DFT results

Within rev-vdW-DF2, AlClI2(ads) → AlClI(ads) + I(ads) on Al-terminated NiAl(100) (remark: this method puts whole depositions too far uphill) is found to have a reaction energy (each species adsorbed separately) of -0.18 eV.

the surface reaction CCF3_ads → CCF2_ads + F_ads on single-crystal Rh(100) was studied in r²SCAN+rVV10//rev-vdW-DF2 (remark: not checked against measurements), where its reaction energy (each species adsorbed separately) equals -0.01 eV.

the reaction Cu(CH3)* + H* → Cu* + CH4* on Al/Cu-terminated θ-CuAl2(101) was studied in RPBE//rev-vdW-DF2 (remark: this method puts whole depositions too far uphill), where its reaction energy (each species adsorbed separately) equals -0.71 eV.

Within RPBE//rev-vdW-DF2, the reaction Rh(CH2CHCH2)* → Rh* + CH2CHCH2* on Si-terminated MnP-type RhSi(011) (axes b < a < c) precovered with 15.2 Si per nm² (cell cross-section 1.58 nm^2) (remark: this method puts whole depositions too far uphill) is found to have a reaction energy (each species adsorbed separately) of -0.08 eV.

Within RPBE//rev-vdW-DF2, NH3* → NH2* + H* on Ru(0001) already carrying 2.9 × 10¹⁴ CH2CHCH2/cm² (cell cross-section 1.02 nm^2) (remark: not checked against measurements) is found to have a reaction energy (each species adsorbed separately) of -0.15 eV.

the reaction Al(N(CH3)2)I2* → Al(N(CH3)2)I* + I* on Al/Cu-terminated η2-CuAl(001) (axes b < c < a) was studied in RPBE//rev-vdW-DF2 (remark: this method puts whole depositions too far uphill), where its reaction energy (each species adsorbed separately) equals -0.19 eV.

Within rev-vdW-DF2, CHC(O)CCO* → CHC(C)O* + CO* on Ir(100) (remark: not checked against measurements) is found to have a reaction energy (each species adsorbed separately) of -0.79 eV.

Within optB88-vdW//rev-vdW-DF2, the elementary step *N2H4 → 2 *NH2 on Mo(110) in the presence of 4.5 preadsorbed N(CH3)2 species per nm² (cell cross-section 1.12 nm^2) (remark: not checked against measurements; the layer rearranges into a higher form than its reference, and a lower one may exist) is found to have a reaction energy (each species adsorbed separately) of -2.89 eV.

Within r²SCAN+rVV10//rev-vdW-DF2, the TiSi2(131) surface step SiClOCH(CH3)2(ad) → SiOCH(CH3)2(ad) + Cl(ad) (Strukturbericht C54, Si/Ti-terminated, cell edges a < b < c) (remark: not checked against measurements) is found to have a reaction energy (each species adsorbed separately) of -0.42 eV.

SiI3CH2CHCH2(a) → CH2CHCH2(a) + SiI3(a), CoSi2(110), Co/Si termination was studied in optB88-vdW//rev-vdW-DF2 (remark: not checked against measurements), where its reaction energy (each species adsorbed separately) equals -0.65 eV.

Within HSE06-D3(BJ)//r²SCAN+rVV10, the etch step (*Si)2SiI2 → the surface without it + SiI2(g) (SiI2 leaving; once the site has reacted with 1 HI) on Si(111) surface with each topmost Si atom bonded to one H atom (supercell cross-section 1.15 nm²) (remark: r2SCAN+rVV10 missed its lab check on desorption) is found to have a reaction energy (to the separated products) of 3.37 eV.

Within ωB97M-V//r²SCAN+rVV10, the etch step *HfF4 + HF(g) → *HfF4-F + H (on 1 O), where F is shared with Hf (HF splitting its H-F bond) on am-HfO2 with 6.7 F per nm² of surface (initial Hf site coordination: 3 O at 1.96/2.03/2.03 Å + 4 F at 2.16/2.18/2.25/2.43 Å, A_cell = 1.19 nm²) (remark: not checked against measurements; one patch of a glass that a learned potential made; one site of one small amorphous model; other bonds change too; the product isn't quite the equation's; the surface is metastable, as it has a lower form) is found to have a reaction energy (from the separated reactants to the product) of -0.96 eV.

The reaction Si-Si + NH3 → Si-NH2 + H-Si of one molecule with one Si-Si bond in Si-rich a-SiN:H with 13 at.% H (Si52N56H16 model) (at one 2.6 Å bond selected for low transition-state energy, attacked Si coordinated by 2 N and 2 Si, leaving Si by 1 N and 3 Si, its other bonds at 109°, 112° and 126° to the breaking bond) was studied in r²SCAN on r²SCAN+rVV10 geometries (remark: the same calculation in r2SCAN+rVV10 missed its lab check on reaction energies; the glass is a bond-switching model), where its reaction energy (from the free gas and the empty glass, negative if favourable) equals -0.38 eV.

Within r²SCAN+rVV10//rev-vdW-DF2, the reaction AlH(CH3O)* → Al(CH3O)* + H* on Al-terminated D023-ZrAl3(110) (remark: this method puts whole depositions too far uphill) is found to have a reaction energy (each species adsorbed separately) of 0.38 eV.

The reaction La-O + HBr → La-Br + H-O of one molecule with one La-O bond in a-La2O3 (one typical site: 2.41 Å bond, attacked La with 6 O neighbors, leaving O with 4 La neighbors, angles to the bond 95°, 98° and 110°) was studied in r²SCAN on r²SCAN+rVV10 geometries (remark: the same calculation in r2SCAN+rVV10 missed its lab check on reaction energies; a learned potential made the glass; other bonds change too; the search is unsure in glasses with a metal; the molecule falls apart with no barrier; the attacked bond doesn't fully break), where its reaction energy (from the free gas and the empty glass, negative if favourable) equals -0.77 eV.

Within rev-vdW-DF2, the reaction Ru(CH3)F4* + H* → RuF4* + CH4* on Al/Ru-terminated RuAl(110) (remark: this method puts whole depositions too far uphill) is found to have a reaction energy (each species adsorbed separately) of -0.26 eV.

Within r²SCAN+rVV10//rev-vdW-DF2, HCO(ads) → CH(ads) + O(ads) on Al-terminated Ni2Al3(10-11) (remark: not checked against measurements) is found to have a reaction energy (each species adsorbed separately) of -2.21 eV.

Within optB88-vdW//rev-vdW-DF2, Ti(CH3)Cl3* + H* → Ti(CH3)Cl2* + HCl* on Al-terminated Al3Ti(110) (remark: this method puts whole depositions too far uphill) is found to have a reaction energy (each species adsorbed separately) of 1.75 eV.

The ligand transfer F* + BCl3 → Cl* + BFCl2, which hands Cl to a top Al atom (originally bonded to 5 F; already with 1 Cl in place of as many F) on α-AlF3(01-12) at its fivefold site (1.92 nm² cell) was studied in ωB97M-V//r²SCAN+rVV10 (remark: not checked against measurements; other bonds change too; the ligand ends on another atom), where its reaction energy (from the separated reactants to the separated products) equals -0.31 eV.

The etch step (*N)2(*NH)Si(OH) + H2O(g) → (*N)2Si(OH)2···*NH2 (H2O adding across the Si-N back bond (to *NH), with a neighbouring group of the surface as the proton's relay) on a-Si3N4 (NH2 areal density = 4.3 nm⁻², NH areal density = 4.3 nm⁻²) (initial Si coordination: O 1.64, N 1.71, N 1.79, N 1.86 Å, cell area 1.16 nm²) was studied in RPBE//r²SCAN+rVV10 (remark: not checked against measurements; its edge-sharing tetrahedra may be unusually reactive; one patch of a glass that a learned potential made; one site of one small amorphous model; other bonds change too; the surface is metastable, as it has a lower form), where its reaction energy (from the separated reactants to the product) equals -2.09 eV.

Within r²SCAN+rVV10, the reaction Si-O + CH3OH → Si-OCH3 + H-O of one molecule with one Si-O bond in amorphous La2Si2O7 (at one 1.64 Å bond picked as typical, with the attacked Si bonded to 4 O, and the leaving O to 1 Si and 2 La at angles of 95° and 118° to the bond) (remark: this method missed its lab check on reaction energies; a learned potential made the glass; other bonds change too; the search is unsure in glasses with a metal; the molecule splits at another bond first) is found to have a reaction energy (from the free gas and the empty glass, negative if favourable) of 1.73 eV.

the MoOCl4* + SiI3* → MoOCl3* + SiClI3* step on the (110) surface of Mo5Si3 with Si termination was studied in RPBE//rev-vdW-DF2 (remark: this method puts whole depositions too far uphill; a bond is so stretched that an adsorbate may be little more than its pieces), where its reaction energy (each species adsorbed separately) equals -1.11 eV.